Calculated properties

| Formula | Symmetry | Case | Method | Remark | Energy of substitution [eV] |
|---|---|---|---|---|---|
| PbTe (lead telluride) | Fm-3m | Bi-on-Te substitution (BiTe), 1 out of 16 | LDA | doubtful | 1.24 |
| In3P2Sb | P3m1 | Se-on-Sb substitution (SeSb), 1 out of 4 | r2SCAN | doubtful | -0.55 |
| Hf2Sn2S3Se5 | Pm | Cl substituting for Se (site 2 of 5), 1 in 10 | PBE | doubtful: it includes the strain energy of another functional's geometry | -1.19 |
| Na2LiGaAs2 | Cmce | Ge-on-As substitution (GeAs) (site 1 of 2), 1 out of 8 | PBE | - | 1.55 |
| Cd4Se3Te | P3m1 | Sb substituting for Cd (site 2 of 4), 1 in 16 | BLYP+D3(BJ) | doubtful: it includes the strain energy of another functional's geometry | 2.27 |
| rock-salt CaSe | Fm-3m | As substituting for Se, 1 in 16 | PET-OMat-S (machine-learned potential) | - | 2.51 |
| W2MoSi6 | C222 | vanadium-on-Mo substitution, 1 out of 4 | PBE | doubtful: it includes the strain energy of another functional's geometry | -0.28 |
| Cd2SnGeO6 | R3 | Sb-on-Ge substitution (SbGe), 1 out of 4 | PBEsol | - | 0.97 |
| 4H-silicon carbide | P63mc | Ga-on-Si substitution (GaSi) (site 1 of 2), 1 out of 16 | r2SCAN+D3(BJ)-ATM | - | 2.61 |
| 1T-TaSe2 | P-3m1 | Ti substituting for Ta, under -3% of biaxial strain in the (0001) plane, 1 in 9 | PBE+D3(BJ) | - | -1.00 |
| B2 NiAl | Pm-3m | Zn substituting for Ni, 1 in 16 | PBE | - | 1.53 |
| GeC3O8 | C2 | Sb-on-C substitution (SbC) (site 2 of 2), 1 out of 6 | PBEsol | - | -0.41 |
| HfZrSi2O8 | I-4 | N-on-O substitution (NO) (site 1 of 2), 1 out of 16 | SevenNet-0 (machine-learned potential) | - | 5.00 |
| ordered ZnS0.5Se0.5 | P63mc | Cl-on-S substitution (ClS), 1 out of 8 | PBE | - | 1.34 |
| InSc3N4 | Pmm2 | Hg substituting for Sc (site 3 of 3), under +2% of biaxial strain in the (001) plane ({10-10} on the underlying hexagonal axes), 1 in 12 | MACE-MPA-0 (machine-learned potential) | - | 6.38 |
| MoAlB | C2/c | Ga-on-Al substitution (GaAl), 1 out of 10 | PBEsol | - | 0.33 |